Simulation summary

## initially bare Pt(110), after adsorbing 4.6 Cl per nm², removal of one surface atom as PtCl4(g), 0.87 nm² cell
RPBE//r2SCAN+rVV10 results
remark: not checked against measurements; an upper bound; its electronic state is in doubt; r2SCAN+rVV10's magnetism here may be an artefact
E$_{rem}$, lowest value among the sites found, any ligands sourced from the surface: 5.88 eV

## Si(100)-p(2×2) + 13.5 Br/nm², adsorbed on the bare buckled-dimer surface, removal of one surface atom as SiBr2(g), 1.18 nm² supercell
RPBE//r2SCAN+rVV10 results
remark: not checked against measurements; a rebuilt layer, which a real surface needn't reach; an upper bound
E$_{rem}$, lowest value among the sites found, any ligands sourced from the surface: 0.35 eV

## hydroxylated rutile SnO2(110), with 4.7 terminal OH and 4.7 bridging OH per nm², after adsorbing 4.7 HF per nm², removal of one surface atom as H2O(g), 1.29 nm² supercell
RPBE//r2SCAN+rVV10 results
remark: not checked against measurements; an upper bound; sensitive to the slab's thickness
E$_{rem}$, lowest value among the sites found, any ligands sourced from the surface: 0.61 eV

## clean Cu(100) surface after uptake of 15.8 Br atoms/nm², removal of one surface atom as Cu(g), 1.01 nm² supercell
r2SCAN+rVV10 results
remark: not checked against measurements; a rebuilt layer, which a real surface needn't reach; an upper bound
E$_{rem}$, lowest value among the sites found, any ligands sourced from the surface: 4.09 eV

## initially bare TiN (100) (5.6 nm⁻² N → O), removal of one surface atom as TiO2(g), 0.71 nm² supercell
r2SCAN+rVV10 results
remark: not checked against measurements; an upper bound
E$_{rem}$, lowest value among the sites found, any ligands sourced from the surface: 10.68 eV

## hydroxylated (001)-oriented monoclinic HfO$_2$ with 7.6 bridging OH nm⁻², plus 1.9 adsorbed HF nm⁻², removal of one surface atom as H2O(g), 1.05 nm² supercell
r2SCAN+rVV10 results
remark: not checked against measurements; an upper bound
E$_{rem}$, lowest value among the sites found, any ligands sourced from the surface: 1.44 eV

## fluorinated (0001) face of wurtzite-phase ZnO carrying 5.6 bridging fluorine atoms per square nanometer, after adsorbing 0.9 molecules of HF per square nanometer, removal of one surface atom as ZnF2(g), 1.08 nm² supercell
HSE06//r2SCAN+rVV10 results
remark: not checked against measurements; a rebuilt layer, which a real surface needn't reach; an upper bound; the polar slab has an unscreened field
E$_{rem}$, lowest value among the sites found, any ligands sourced from the surface: 3.68 eV

## HCl/β-Ga$_2$O$_3$(010) (reconstructed, initially bare, HCl coverage 15.3 nm⁻²), removal of one surface atom as H2O(g), 1.37 nm² supercell
r2SCAN+rVV10 results
remark: not checked against measurements; a rebuilt layer, which a real surface needn't reach; an upper bound
E$_{rem}$, lowest value among the sites found, any ligands sourced from the surface: 1.23 eV